First-principles data

| formula | space group | functional | result |
|---|---|---|---|
| ordered ThCd0.5Zn0.5AsN | P4/nmm | DFT-HSE06 | calculated minimum direct band gap 0.93 eV; bandgap calculated with spin–orbit coupling (SOC) 0.76 eV |
| LuScIn4O4 | R-3m | DFT-r2SCAN | bulk modulus 59 GPa |
| Rb2BaSc9Hf6N18 | P-31m | DFT-r2SCAN | magnetic moment per atom 0.00 Bohr magnetons per atom |
| LiRuO3 | C2/m | DFT-r2SCAN | density 4.70 g/cm³; ΔE vs. competing phases 21 meV atom⁻¹; cohesive energy of the solid 4.74 eV per atom |